When an interstitial Be atom (Be_i) in diamond cubic elemental silicon (Fd-3m, No. 227) (charge +1, spin 1/2, about D3d symmetry, nucleus: Be with 6 Si at 2.29 to 2.30 Å, part of the defect and with the most spin) is calculated with r2SCAN on HSE06 geometries, the isotropic hyperfine coupling constant for ⁹Be is -20.4 MHz, the ⁹Be anisotropic hyperfine parameter b (A∥ = a + 2b) is -3.86 MHz, the e²qQ/h (⁹Be) is 0.25 MHz and the integrated spin magnetization in the atom's Voronoi volume is 0.359 electrons.
We ran r2SCAN on HSE06 geometries on a Mg substitutional on Ga adjacent to a Be substitutional on Ga (Mg_Ga–Be_Ga) in wurtzite gallium(III) nitride (charge -1, spin 1/2, about C1 symmetry, nucleus: Be with 4 N at 1.79 to 1.83 Å, part of the defect, 1.83 Å from the atom with the most spin) and found that its isotropic hyperfine coupling constant for ⁹Be is 4.75 MHz, its ⁹Be anisotropic hyperfine parameter b (A∥ = a + 2b) is -0.73 MHz, its e²qQ/h (⁹Be) is 0.36 MHz and its integrated spin magnetization in the atom's Voronoi volume is -0.004 electrons.